- ZnGaSnBi3 (space group Imm2), +4.5% shear strain between [001] and [100]: r2SCAN meta-GGA electronic DOS in a window of about ±0.2 eV centered on the Fermi energy 0.112 states/eV per atom, ΔE vs. the undeformed cell 5.369 meV/atom, shearing stress (τ) 1.132 GPa
- tetragonal SrBaSb (space group I4/mmm), lattice fixed to that of SrCaSb: DFT (PBEsol) electronic DOS in a window of about ±0.2 eV centered on the Fermi energy 0.436 states/eV per atom